{"formula": "cadmium sulfide", "sg": "R3m", "case": "neutral O interstitial defect (O_i), 40-atom cell", "observed": "undoped CdS (wurtzite, P63mc): band gap = 2.42 eV (at Γ)", "xc": "r2SCAN+D3(BJ)-ATM", "computed maximum gap around the Fermi energy [eV]": 0.959, "computed gap between the highest occupied and lowest unoccupied levels [eV]": 0.959}